DFT results

| Compound | Space group | System | Theory | Wavenumber below which modes carry 50% of the heat in a polycrystal with 100 nm grains [cm⁻¹] | Wavenumber below which modes carry 90% of the heat in a polycrystal with 100 nm grains [cm⁻¹] |
|---|---|---|---|---|---|
| Ba4GaTaO8 | Cmmm | at 300 K | r²SCAN | 70 | 317 |
| full-Heusler Fe$_{2}$TiSi | - | at 600 kelvin | r²SCAN | 224 | 316 |
| ZnSnSbAs | Cc, #9 | at 600 kelvin | r2SCAN+rVV10 | 46 | 105 |
| double perovskite La$_{2}$FeCrO$_{6}$ | P2$_{1}$/c, #14 | at 600 kelvin | r2SCAN+U | 66 | 268 |
| CsNbO3 | P21/c | at 600 K | r²SCAN | 64 | 646 |
| AgMg2GaS4 | I-42m | at 600 K | r²SCAN | 77 | 196 |
| SrCrF4 | I4/mcm | at 300 K | r2SCAN+U | 65 | 205 |
| CuAl$_{2}$AsSe$_{2}$ | I$\bar{4}$m2, #119 | at 600 kelvin | r²SCAN | 66 | 135 |
| inverse spinel nickel ferrite | Imma, #74 | at 300 kelvin | r2SCAN+U | 112 | 272 |
| AgCoRhF$_{6}$ | P312, #149 | at 600 kelvin | r2SCAN+U | 50 | 189 |
| HfTi2Ni3PdAs4 | Pm | at 300 K | r²SCAN | 59 | 113 |
| MnAl$_{2}$O$_{4}$ (manganese aluminate) | Imma, #74 | at 600 kelvin | r2SCAN+U | 119 | 407 |